First-principles data

A Zn atom (bonded to 3 O; to 4 O without the defect; 2.41 Å from the defect) at an O vacancy holding one H (charge +1; as H on metal; the missing O was bonded to 4 Zn; nearest metals Zn at 1.9 Å, Zn at 1.9 Å, Zn at 2.4 Å, Zn at 3.1 Å and Zn at 3.2 Å) in indium zinc oxide (amorphous, 1 In per 2 Zn) was studied in LAK on r2SCAN geometries (remark: such values missed their lab check; a learned potential made the glass), where its ⁶⁷Zn quadrupole coupling C_Q (eQV_zz/h) equals 52.7 MHz.
A Zn atom (bonded to 4 O at 1.94 to 2.06 Å) in gallium zinc oxide (amorphous, 1 Ga per 1 Zn) (quenched, defect-free, sample ID 6) was studied in DFT (r2SCAN) (remark: such values missed their lab check; a learned potential made the glass), where its ⁶⁷Zn quadrupole coupling C_Q (eQV_zz/h) equals -14.0 MHz and its quadrupolar asymmetry parameter ηQ equals 0.61.
A Zn atom (bonded to 4 O; 2.94 Å from the defect) at an O vacancy with one H 2.4 Å away (charge -1; as H on metal; the missing O was bonded to 1 In and 2 Zn; the metals nearest to the vacant site are Zn at 1.5 Å, Zn at 1.6 Å, In at 2.4 Å, Zn at 2.8 Å and Zn at 2.9 Å) in amorphous In-Ga-Zn oxide (In:Ga:Zn = 5:1:6) was studied in LAK on r2SCAN geometries (remark: such values missed their lab check; a learned potential made the glass; it may ionize in a larger cell; metals trap two of the electrons, and in HSE06 such forms are almost never as stable as charge +1), where its ⁶⁷Zn quadrupole coupling C_Q (eQV_zz/h) equals 24.5 MHz.
A Zn atom (bonded to 4 O; 3.14 Å from the defect) at an O vacancy (charge 0; the missing O was bonded to 4 Zn; nearest metals Zn at 1.6 Å, Zn at 1.7 Å, Zn at 1.7 Å, Zn at 2.0 Å and Zn at 3.1 Å) in gallium zinc oxide (amorphous, 1 Ga per 5 Zn) was studied in DFT (r2SCAN) (remark: such values missed their lab check; a learned potential made the glass), where its ⁶⁷Zn quadrupole coupling C_Q (eQV_zz/h) equals 22.8 MHz and its quadrupolar asymmetry parameter ηQ equals 0.88.
Within LAK on r2SCAN geometries, a Zn atom (bonded to 4 O; 3.07 Å from the defect) at an O vacancy holding one H (charge -1; as H on metal; the missing O was bonded to 2 In, 1 Ga and 1 Zn; nearest metals In at 2.0 Å, In at 2.2 Å, Zn at 2.5 Å, Ga at 3.0 Å and Zn at 3.1 Å) in amorphous mixed oxide of indium, gallium and zinc in the atomic proportions 2:1:3 (remark: such values missed their lab check; a learned potential made the glass; metals trap two of the electrons, and in HSE06 such forms are almost never as stable as charge +1) is found to have a ⁶⁷Zn quadrupole coupling C_Q (eQV_zz/h) of -16.9 MHz.
Within LAK on r2SCAN geometries, a Zn atom (neighbours O at 1.97, 1.99 and 2.03 Å; H at 1.59 Å; nearest metal Zn at 2.75 Å; 1.59 Å from the defect) at an O vacancy with one H 3.9 Å away (charge -1; as H on metal; the missing O was bonded to 1 In and 3 Zn; the metals nearest to the vacant site are Zn at 1.5 Å, Zn at 1.7 Å, Zn at 1.8 Å, Zn at 2.6 Å and Zn at 2.9 Å) in indium zinc oxide (amorphous, 1 In per 3 Zn) (remark: such values missed their lab check; a learned potential made the glass; metals trap two of the electrons, and in HSE06 such forms are almost never as stable as charge +1) is found to have a ⁶⁷Zn quadrupole coupling C_Q (eQV_zz/h) of -23.4 MHz and a quadrupolar asymmetry parameter ηQ of 0.17.
A Zn atom (bonded to 4 O; 3.44 Å from the defect) at an O vacancy holding one H (charge +1; as H on metal; the missing O was bonded to 4 Zn; nearest metals Zn at 1.7 Å, Zn at 1.9 Å, Zn at 2.1 Å, Zn at 2.4 Å and Zn at 3.4 Å) in amorphous Ga-Zn oxide (Ga:Zn = 1:2) was studied in HSE06 on r2SCAN geometries (remark: such values missed their lab check; a learned potential made the glass), where its ⁶⁷Zn quadrupole coupling C_Q (eQV_zz/h) equals 32.2 MHz.
Within DFT (r2SCAN), a Zn atom (bonded to 4 O; 3.48 Å from the defect) at an O vacancy with one H 2.2 Å away (charge -1; as H on metal; the missing O was bonded to 2 In and 1 Zn; the metals nearest to the vacant site are In at 1.6 Å, In at 1.8 Å, Zn at 2.3 Å, In at 3.2 Å and In at 3.3 Å) in indium zinc oxide (amorphous, 1 In per 1 Zn) (remark: such values missed their lab check; a learned potential made the glass; the structure isn't a minimum in HSE06; it may ionize in a larger cell; metals trap two of the electrons, and in HSE06 such forms are almost never as stable as charge +1) is found to have a ⁶⁷Zn quadrupole coupling C_Q (eQV_zz/h) of -22.8 MHz and a quadrupolar asymmetry parameter ηQ of 0.88.
Within HSE06 on r2SCAN geometries, a Zn atom (bonded to 4 O at 1.95 to 2.03 Å) in gallium zinc oxide (amorphous, 2 Ga per 1 Zn) (quenched, defect-free, sample ID 7) (remark: such values missed their lab check; a learned potential made the glass) is found to have a ⁶⁷Zn quadrupole coupling C_Q (eQV_zz/h) of 36.5 MHz.
Within LAK on r2SCAN geometries, a Zn atom (bonded to 4 O; 3.65 Å from the defect) at an O vacancy (charge +2; the missing O was bonded to 2 Ga and 1 Zn; nearest metals Zn at 2.1 Å, Ga at 2.3 Å, Ga at 2.9 Å, Ga at 3.0 Å and Zn at 3.7 Å) in amorphous In-Ga-Zn oxide (In:Ga:Zn = 1:2:1) (remark: such values missed their lab check; a learned potential made the glass) is found to have a ⁶⁷Zn quadrupole coupling C_Q (eQV_zz/h) of -23.3 MHz.
Within HSE06 on r2SCAN geometries, a Zn atom (bonded to 3 O; to 4 O without the defect; 1.90 Å from the defect) at an O vacancy (charge 0; the missing O was bonded to 1 In and 3 Zn; nearest metals Zn at 1.7 Å, Zn at 1.9 Å, Zn at 2.0 Å, In at 2.6 Å and Zn at 3.1 Å) in indium zinc oxide (amorphous, 1 In per 5 Zn) (remark: such values missed their lab check; a learned potential made the glass; it may ionize in a larger cell) is found to have a ⁶⁷Zn quadrupole coupling C_Q (eQV_zz/h) of -25.5 MHz.
Within DFT (r2SCAN), a Zn atom (bonded to 5 O at 1.97 to 2.23 Å) in amorphous mixed oxide of indium, gallium and zinc in the atomic proportions 2:1:2 (quenched, defect-free, sample ID 6) (remark: such values missed their lab check; a learned potential made the glass) is found to have a ⁶⁷Zn quadrupole coupling C_Q (eQV_zz/h) of -18.9 MHz and a quadrupolar asymmetry parameter ηQ of 0.81.